amorphous InGaZnO4 (a-InGaZnO4), O atom (of a hydroxyl; neighbours Zn at 2.00 Å (which has 4 O), In at 2.17 Å (5 O); H at 0.970 Å; 0.97 Å from the defect) at interstitial H (charge +1; as a hydroxyl; nearest metals Zn at 2.4 Å, Ga at 2.5 Å, In at 2.8 Å, In at 2.9 Å and Zn at 2.9 Å), broadening of 1 eV, energy axis shifted so the ZnO peak matches experiment | r²SCAN with half a core hole (remark: such values missed their lab check; a learned potential made the glass; includes a lasting rearrangement of the glass) | E_onset (O K-edge, σ = 0.25 Mb) 533.07 eV | centroid energy of the O K-edge absorption spectrum between 528 and 548 eV 539.85 eV | photon energy of the 1st of 2 absorption maxima at the oxygen K edge 538.7 eV | O K-edge photoabsorption peak location (no. 2 of 2) 547.1 eV